| crystal | case | theory | remark | result |
|---|---|---|---|---|
| adsorbed magnesium cluster of 4 atoms on clean monoclinic HfO₂(1̄11) | lowest form found, unreacted with the surface | PBEsol | the same calculation in r2SCAN+rVV10 missed its lab check; rests on an intact structure that is metastable against reacting with the surface; the flat form isn't level | binding energy per atom relative to isolated adatoms (positive = bound) 0.27 eV; dissociation energy for loss of one atom as an isolated adatom 0.27 eV |
| 5-atom Pd nucleus on a Pt(111) substrate | lowest form found, unreacted with the surface | RPBE | the same calculation in r2SCAN+rVV10 missed its lab check | binding energy per atom relative to isolated adatoms (positive = bound) 0.14 eV; dissociation energy for loss of one atom as an isolated adatom 0.25 eV; binding energy per atom relative to free atoms (positive = bound) 2.82 eV; fragmentation energy into adsorbed clusters of 3 and 2 atoms 0.34 eV |
| cluster of 4 Pd atoms on a single layer of 1T-PtSe₂ | lowest form found, unreacted with the surface | PBEsol | the same calculation in r2SCAN+rVV10 missed its lab check | binding energy per atom relative to isolated adatoms (positive = bound) 0.30 eV; formation energy per atom with respect to bulk metal 1.30 eV; binding energy per atom relative to free atoms (positive = bound) 3.14 eV |
| Mn5 cluster adsorbed on clean TaC(100) | lowest form found, unreacted with the surface | PBEsol | the same calculation in r2SCAN+rVV10 missed its lab check | binding energy per atom relative to isolated adatoms (positive = bound) 0.97 eV; dissociation energy for loss of one atom as an isolated adatom 0.86 eV; binding energy per atom relative to free atoms (positive = bound) 3.58 eV; fragmentation energy into adsorbed clusters of 3 and 2 atoms 1.75 eV |
| Pd_3/4H-SiC(0001) with each topmost Si atom capped by one H | lowest form found, including any reaction with the surface | r2SCAN+rVV10 | this method missed its lab check; it reacts with the surface, and a lower structure may well be missing | binding energy per atom relative to isolated adatoms (positive = bound) 0.64 eV; binding energy per atom relative to free atoms (positive = bound) 3.36 eV |
| Mg_3 on single-layer MoSe₂ | lowest form found, unreacted with the surface | rev-vdW-DF2 | the same calculation in r2SCAN+rVV10 missed its lab check | binding energy per atom relative to isolated adatoms (positive = bound) 0.24 eV; dissociation energy for loss of one atom as an isolated adatom 0.46 eV; formation energy per atom with respect to bulk metal 0.77 eV; binding energy per atom relative to free atoms (positive = bound) 0.60 eV |
| Rh_2/SiO₂(101) (α-cristobalite, 4.9 NH₂ nm⁻²) | lowest form found, unreacted with the surface | r2SCAN+rVV10 | this method missed its lab check; may include a change of the surface itself; an atom lies within the surface; the surface is metastable, as it has a lower form | binding energy per atom relative to isolated adatoms (positive = bound) 0.57 eV; dissociation energy for loss of one atom as an isolated adatom 1.14 eV; formation energy per atom with respect to bulk metal 2.99 eV; binding energy per atom relative to free atoms (positive = bound) 2.80 eV |
| Pd2 cluster adsorbed on clean ZrN(100) | lowest form found, unreacted with the surface | PBEsol | the same calculation in r2SCAN+rVV10 missed its lab check | binding energy per atom relative to isolated adatoms (positive = bound) 0.35 eV; dissociation energy for loss of one atom as an isolated adatom 0.70 eV; formation energy per atom with respect to bulk metal 0.76 eV; binding energy per atom relative to free atoms (positive = bound) 3.69 eV |
| Sn3 cluster adsorbed on clean GaAs(110) | lowest form found, unreacted with the surface | PBEsol | the same calculation in r2SCAN+rVV10 missed its lab check; the flat form isn't level | binding energy per atom relative to isolated adatoms (positive = bound) 0.24 eV; dissociation energy for loss of one atom as an isolated adatom 0.38 eV |
| 5-atom Pt nanocluster on β-Si₃N₄(101̄0) whose surface holds 4.5 NH₂ and 4.5 NH per nm² | lowest form found, unreacted with the surface | rev-vdW-DF2 | the same calculation in r2SCAN+rVV10 missed its lab check; an atom lies within the surface; may include a change of the surface itself; a lower flat form between the capping groups may have been missed; the flat form isn't level | binding energy per atom relative to isolated adatoms (positive = bound) 1.41 eV |
| Zn_4 on single-layer WS₂ | lowest form found, unreacted with the surface | r2SCAN+rVV10 | this method missed its lab check | binding energy per atom relative to isolated adatoms (positive = bound) 0.33 eV; dissociation energy for loss of one atom as an isolated adatom 0.53 eV; formation energy per atom with respect to bulk metal 1.19 eV; binding energy per atom relative to free atoms (positive = bound) 0.49 eV; fragmentation energy into adsorbed clusters of 2 and 2 atoms 0.90 eV |
| Ru5 cluster adsorbed on clean GaN(101̄0) | lowest form found, unreacted with the surface | PBEsol | the same calculation in r2SCAN+rVV10 missed its lab check; the intact adatom is only metastable; a larger cell may hold a lower, longer shape | binding energy per atom relative to isolated adatoms (positive = bound) 1.85 eV; dissociation energy for loss of one atom as an isolated adatom 2.65 eV |